Computed values

## Y2ZnS (Cmcm)
r2SCAN meta-GGA results
volume: 22 Å³ per atom

## tetragonal ordered GaSb₀.₅P₀.₅ (I4̄2d), temperature: 900, bands: hse06, carriers: electrons, doping: 19
phonons at Γ and the response to a field (r²SCAN) results
static permittivity, as AMSET was given it: 14.0
polar phonon's effective energy: 39 meV

## (321)-oriented cubic V₆IrSi surface (F4₁32)
r2SCAN meta-GGA results
surface energy: 3.1 J/m²

## tetragonal TiVC (I4̄2d)
r2SCAN meta-GGA results
density: 5.11 g/cm³
energy above competing phases: 69 meV/atom
cohesive energy: 6.28 eV/atom
states at Fermi level: 0.44 per eV per atom